Simulation summary

Task: estimate the DFT-r2SCAN result for Ba₄Mn₂TaSbO₁₁F (space group #36).
Answer: G-modulus 56 GPa and E 145 GPa

Task: estimate the DFT-r2SCAN result for TaWC₂ (space group #166).
Answer: G-modulus 215.4 GPa and E 539 GPa

Task: estimate the r²SCAN+rVV10 result for FeInTe₂ (space group #43).
Answer: G-modulus 10 GPa and E 26 GPa

Q: What does DFT-r2SCAN give for Zr5N6 (space group Cmcm)?
A: The G-modulus is 111 GPa and the E is 288 GPa.